[HSE06@PBE] Li1 Na1 Nb2 O6 (R3, No. 146): calculated band gap E_g = 5.13 eV